Simulation summary

formula	space group	case	theory	remark	energy of substitution [eV]
Ag3ScCa2	P4/mmm	Cd-for-Ag substitution (14-fold site), site fraction 1/12	PBEsol	-	0.0
IrAs3	Im-3	Ru substituting for Ir, 1 in 8	PET-OMat-S (machine-learned potential)	-	0.4
Ta2Ni3	P4/nmm	Nb substituting for Ta (10-fold site), 1 in 16	HSE06	-	0.3
SnFeLaCaO6	Pc	Cl-for-O substitution (site 6 of 6), site fraction 1/24	r2SCAN+rVV10	not the ground state; doubtful: it includes the strain energy of another functional's geometry	3.0
LiNbO3-type TiMgO3	-	As-for-Ti substitution, site fraction 1/8	PBEsol	doubtful: two programs disagree under PBEsol	6.7
NiSi	Pmmn	Sn substituting for Si, 1 in 16	SevenNet-0 (machine-learned potential)	doubtful	1.6
AlAsSe3	C2/m	Te substituting for Se (next to 2 Al and 1 As), 1 in 18	HSE06+D3(BJ)	doubtful: it includes the strain energy of another functional's geometry	0.9
TiHf3Te8	-	Bi-for-Te substitution (next to 3 Hf) in a sheet, site fraction 1/24	PBEsol	-	1.6
fcc Au	-	Nb substitutional, site fraction 1/27	rev-vdW-DF2	doubtful: it includes the strain energy of another functional's geometry	0.4
CuAu-ordered InCuS2	P-4m2	Sb-for-In substitution, site fraction 1/8	SevenNet-l3i5 (machine-learned potential)	-	1.5
Ge3N4	I4_1/amd	Cu-for-Ge substitution (4-fold site), site fraction 1/12	PBEsol	-	4.3
rocksalt HfC	Fm-3m	Sb-for-Hf substitution, site fraction 1/16	r²SCAN	-	6.9
SnGe5	P2_1	In-for-Ge substitution (site 5 of 5), site fraction 1/20	vdW-DF3-opt1	doubtful: it includes the strain energy of another functional's geometry	0.5
Pb7SSe2Te4	P1	Bi substituting for Te (site 4 of 4), 1 in 8	HSE06	doubtful: it includes the strain energy of another functional's geometry	1.8
Ag2CdSnSe4	I-42m	Te substituting for Se, 1 in 20	PBEsol	-	0.3
In	P63/m	Pb substituting for In (8-fold site), 1 in 24	r²SCAN	doubtful: the cells may differ in a second way, such as a distortion that only some of them made, so their differences needn't come from the stated change	-0.1